Simulation summary

r2SCAN predicts that W2Nb2Si7Ge in I4mm, No. 107 has a ρ_calc of 8.033 g cm⁻³, an avg. NN distance rNN of 2.631 Å, a lattice constant a of 4.596 Å, a unit-cell edge length c of 16.11 Å and a ⟨d⟩ from the Nb site to its 10 NNs of 2.690 Å.
r2SCAN predicts that Zr5Ga in Cmmm, No. 65 has a ρ_calc of 6.760 g cm⁻³, an avg. NN distance rNN of 3.087 Å, a lattice constant a of 4.382 Å, a cell length b of 13.48 Å, a unit-cell edge length c of 4.372 Å and a ⟨d⟩ from the Ga site to its 12 NNs of 3.092 Å.
r2SCAN gives ZrTiTa2Si2 in I4mm, No. 107 a ρ_calc of 8.868 g cm⁻³, an avg. NN distance rNN of 2.702 Å, a mean interatomic distance between zirconium and its 5 nearest neighbouring atoms of 2.744 Å and a mean interatomic distance between titanium and its 5 nearest neighbouring atoms of 2.745 Å.
PBEsol gives Pt5RuGe2Si in Amm2, No. 38 a ρ_calc of 15.48 g cm⁻³, an avg. NN distance rNN of 2.457 Å, a lattice constant a of 3.675 Å, a cell length b of 10.40 Å, a unit-cell edge length c of 7.015 Å and a ⟨d⟩ from the Ru site to its 11 NNs of 2.764 Å.
PBEsol gives Sc3CoNi2 in P4/mmm a ρ_calc of 5.739 g cm⁻³, an avg. NN distance rNN of 2.683 Å, a lattice constant a of 3.106 Å, a unit-cell edge length c of 9.332 Å and a ⟨d⟩ from the Ni site to its 14 NNs of 2.874 Å.
r2SCAN predicts that PdGaSn in F-43m, No. 216 has a ρ_calc of 8.186 g cm⁻³, an avg. NN distance rNN of 2.688 Å, a lattice constant a of 6.208 Å and a ⟨d⟩ from the Ga site to its 4 NNs of 2.688 Å.
r2SCAN predicts that AgCu2AsSe4 in I-42m, No. 121 has a ρ_calc of 5.707 g cm⁻³, an avg. NN distance rNN of 2.430 Å, a lattice constant a of 5.804 Å, a unit-cell edge length c of 10.81 Å and a ⟨d⟩ from the Se site to its 4 NNs of 2.462 Å.
r2SCAN gives PbO2 in C2/m, No. 12 (pressure: 12 GPa) a ρ_calc of 11.25 g cm⁻³, an avg. NN distance rNN of 2.254 Å, a shortest Pb–X distance (X in the first shell) of 2.253 Å, a longest center-to-vertex distance in the Pb coordination polyhedron of 2.255 Å and a volume change of -19.95 %. As measured, PbO2 (P42/mnm) at ambient pressure has a density of 9.38 g/cm³ (298 K).
r²SCAN+rVV10 predicts that Ge2S2SeTe in P3m1 has a ρ_calc of 5.139 g cm⁻³, an avg. NN distance rNN of 2.538 Å, a lattice constant a of 3.521 Å, a unit-cell edge length c of 12.52 Å and a ⟨d⟩ from the Ge site to its 6 NNs of 2.568 Å.
r2SCAN gives Ga4Se2TeS3 in P1, No. 1 a ρ_calc of 4.425 g cm⁻³, an avg. NN distance rNN of 2.357 Å, a lattice constant a of 6.673 Å, a cell length b of 6.759 Å, a unit-cell edge length c of 6.786 Å and a mean interatomic distance between tellurium and its 3 nearest neighbouring atoms of 2.606 Å.
r²SCAN+rVV10 gives Na2MoBr6 in R-3, No. 148 a ρ_calc of 4.041 g cm⁻³, an avg. NN distance rNN of 2.632 Å, a lattice constant a of 7.033 Å, a unit-cell edge length c of 17.89 Å and a ⟨d⟩ from the Na site to its 6 NNs of 2.924 Å.
HSE06 gives Sr3PtO4 in I4/mmm, No. 139 (remark: doubtful: two programs disagree under PBEsol) a ρ_calc of 6.868 g cm⁻³.
r2SCAN gives CuSbTe2 in Pnma, No. 62 a ρ_calc of 6.234 g cm⁻³, an avg. NN distance rNN of 2.625 Å, a lattice constant a of 6.868 Å, a cell length b of 4.286 Å, a unit-cell edge length c of 15.94 Å and a mean radius of the first coordination shell around the tellurium site of 2.617 Å.
r2SCAN gives Ca2Cu3Si in R-3m, No. 166 a ρ_calc of 4.879 g cm⁻³, an avg. NN distance rNN of 2.723 Å, a lattice constant a of 5.320 Å, a unit-cell edge length c of 12.45 Å and a ⟨d⟩ from the Cu site to its 12 NNs of 2.847 Å.
r2SCAN predicts that CaNbVO6 in Cm, No. 8 has a ρ_calc of 3.976 g cm⁻³, an avg. NN distance rNN of 1.854 Å, a lattice constant a of 9.645 Å, a cell length b of 3.712 Å, a unit-cell edge length c of 7.180 Å and a β (conventional cell) of 114.6 deg.
r2SCAN gives In3GaN3Sb in Cm, No. 8 a ρ_calc of 6.101 g cm⁻³, an avg. NN distance rNN of 2.144 Å, a lattice constant a of 13.39 Å, a cell length b of 3.400 Å, a unit-cell edge length c of 7.188 Å and a β (conventional cell) of 106.0 deg.
r2SCAN predicts that K2InLiTeSe in I2_12_12_1, No. 24 has a ρ_calc of 3.518 g cm⁻³, an avg. NN distance rNN of 3.033 Å, a lattice constant a of 6.590 Å, a cell length b of 6.652 Å, a unit-cell edge length c of 17.51 Å and a ⟨d⟩ from the In site to its 4 NNs of 3.091 Å.
r2SCAN gives Ag10InSn in C2/m, No. 12 a ρ_calc of 10.01 g cm⁻³, a mean interatomic distance between tin and its 12 nearest neighbouring atoms of 2.966 Å and a mean interatomic distance between indium and its 12 nearest neighbouring atoms of 2.960 Å.
r2SCAN predicts that CdMg3TeSSe2 in Amm2, No. 38 has a ρ_calc of 3.784 g cm⁻³, an avg. NN distance rNN of 2.573 Å, a lattice constant a of 4.274 Å, a cell length b of 8.587 Å, a unit-cell edge length c of 12.03 Å and a ⟨d⟩ from the Mg site to its 4 NNs of 2.600 Å.
r2SCAN gives YCoZnAl2 in I4mm, No. 107 a ρ_calc of 5.171 g cm⁻³, an avg. NN distance rNN of 2.495 Å, a lattice constant a of 4.032 Å, a unit-cell edge length c of 10.56 Å and a ⟨d⟩ from the Co site to its 5 NNs of 2.367 Å.
r2SCAN gives Pb2HfGeN4 in Cm, No. 8 a ρ_calc of 9.175 g cm⁻³, an avg. NN distance rNN of 2.006 Å, a lattice constant a of 9.671 Å, a cell length b of 5.952 Å, a unit-cell edge length c of 5.399 Å and a β (conventional cell) of 122.8 deg.
r2SCAN gives CsRb3Tl2In2Te4 in Pm a ρ_calc of 4.936 g cm⁻³, an avg. NN distance rNN of 3.277 Å, a lattice constant a of 6.474 Å, a cell length b of 4.814 Å, a unit-cell edge length c of 16.60 Å and a β (conventional cell) of 90.30 deg.
r2SCAN gives LaLu2NO2 in P-3m1, No. 164 a ρ_calc of 10.32 g cm⁻³, an avg. NN distance rNN of 2.356 Å, a lattice constant a of 3.372 Å, a unit-cell edge length c of 8.738 Å and a ⟨d⟩ from the Lu site to its 6 NNs of 2.321 Å.
rVV10 predicts that Bi3S3Se2 in I4/mmm has a ρ_calc of 6.926 g cm⁻³, an avg. NN distance rNN of 2.746 Å, a lattice constant a of 4.354 Å, a unit-cell edge length c of 44.56 Å and a ⟨d⟩ from the Se site to its 4 NNs of 3.003 Å.